When C₁₀H₁₂Co₂N₂O₁₀ in No. 14 is calculated with r²SCAN+rVV10, the calculated least direct gap is 1.56 eV.